| Crystal | Symmetry | Case | Functional | Remark | Result |
|---|---|---|---|---|---|
| gas-phase reaction Sb(OEt)3 → Sb(OEt)2 + OEt | - | - | CCSD(T)//PBE0-D3(BJ) | not checked against measurements | bond-breaking enthalpy at 298 K 328.0 kJ mol⁻¹ |
| vacancy-compensated Al-doped Pca2₁ ZrO2, Al on 6.25% of cation sites and vacancies on 1.56% of O sites | - | unstressed, disorder represented by a single Zr30Al2O63 quasirandom cell | r²SCAN+rVV10 | - | mass per unit volume 5.866 g/cc; ω_eff of the polar phonons 273 1/cm |
| α-quartz SiO2 | - | O(i)-Sn(Si) complex, charge 0, atom: O with 1 O at 1.52 Å, 1 Si at 1.66 Å and 1 Sn at 2.39 Å, bonded to the defect's own O | r²SCAN ΔSCF | such values missed their lab check | O 1s BE shift vs. pristine crystal 1.00 eV; initial-state component of the oxygen 1s XPS chemical shift, referenced to the defect-free host 1.69 eV; final-state term of the O 1s CLS (referenced to the defect-free bulk) -0.69 eV |
| clean Si(100)-p(2×2) surface with asymmetric dimers | - | O atom (bonded to H and C, and to Si of the surface) of intact adsorbed iPrOH, adsorbed at an areal density of 0.85/nm² | PBEsol ΔSCF on r²SCAN+rVV10 geometries | - | O 1s binding energy (referenced to the vacuum level of the adsorbate-free surface, calibrated to one measured line) 539.64 eV |
| one Mo atom on free-standing pristine monolayer 1T-PtSe2 | - | at the transition state for passing through | r²SCAN+rVV10 | the spin state depends on the k-mesh | site-projected moment of Mo (Hirshfeld scheme) 3.75 μB; total magnetization 6 μB |
| the gas-phase reaction Mo(SiMe3)F5 → MoF5 + SiMe3 | - | - | a collision-limit estimate on ωB97M-V//PBE0-D3(BJ) | not checked against measurements | log10 k_∞ (s⁻¹), upper bound, 200 °C 3.2; log10 k_∞ (s⁻¹), upper bound, 300 °C 6.0; log10 k_∞ (s⁻¹), upper bound, 400 °C 8.0 |
| ordered Hf0.5Zr0.5O2 | Pc | point defect V(O), polar orthorhombic phase, Hf and Zr in alternate (001) planes, charge -1, spin 1/2, on the O site with 2 Hf and 2 Zr at a mean 2.19 Å, about C1 symmetry, nucleus: Zr with 6 O at 2.10 to 2.42 Å, with the most spin | r²SCAN on HSE06 geometries | - | spin-up minus spin-down electron count in the atom's Voronoi cell 0.286 electrons |
| HfO2(-111) (monoclinic, clean surface) | - | Hf atom (bonded to 4 Cl, and to 2 O of the surface) of intact adsorbed HfCl4, adsorbed at an areal density of 0.76/nm² | r²SCAN on r²SCAN+rVV10 geometries | partly dissociated, with a bond stretched by over 18% | net Bader charge of the hafnium atom in the ground state 2.48 e; Bader charge on core-ionised Hf, counting the hole's positive charge 2.50 e; adsorbate Bader electron gain in the core-hole state (overstates charge transfer) 0.42 |
| gaseous SiMeBr⁺ | - | doublet, cation of: bromo(methyl)silicon | ωB97X-D3(BJ) | - | ZPE correction 1.012 eV; harmonic frequency of the softest vibrational mode 76 1/cm; highest vibrational frequency in the harmonic approximation 3184 1/cm |
| (2×2) phase of fcc-site O on Ir(111) at 1/4 ML coverage | - | N atom (in N2; bonded to N) of reacted N2O (split into N2 (on Ir) and O (on Ir)), adsorbed at an areal density of 0.98/nm² | r²SCAN on r²SCAN+rVV10 geometries | other products may be lower | net Bader charge of the nitrogen atom in the ground state 0.40 e; Bader charge on core-ionised N, counting the hole's positive charge -0.56 e; adsorbate Bader electron gain in the core-hole state (overstates charge transfer) 0.96 |
| gas-phase reaction Cd(OEt)2 → Cd(OEt) + OEt | - | - | a collision-limit estimate on PBE0-D3(BJ) | not checked against measurements | log10 k_∞ (s⁻¹), upper bound, 200 °C -8.5; log10 k_∞ (s⁻¹), upper bound, 300 °C -3.4; log10 k_∞ (s⁻¹), upper bound, 400 °C 0.1 |
| NH3(a) + O(a) → NH2(a) + OH(a) step at the silicon-terminated (011) plane of the MnP-type phase of RhSi (indexed with b < a < c) | - | - | RPBE//rev-vdW-DF2 | a lower minimum lies just before the saddle; the top lies below the separated reactants or products | E_TS − E_IS, with the reactants adsorbed separately as the initial state -0.63 eV |